compound	space group	system	theory	theoretical band gap E$_{g}$ [eV]
Ag1 Ba1 Na1 S4 Sn1	No. 82	-	HSE06 hybrid DFT	2.34
C7H3ClN2O2	P-1	+1.5% biaxial strain in the (001) plane	r2SCAN+D3(BJ)	2.87
InGa6As3Sb4	R3m	-3% biaxial strain in the (0001) plane	r2SCAN meta-GGA	0.00
Bi1 Nb1 O6 Pb2	No. 2	at the lattice parameters of Ba$_{2}$BiNbO$_{6}$	r2SCAN meta-GGA	2.17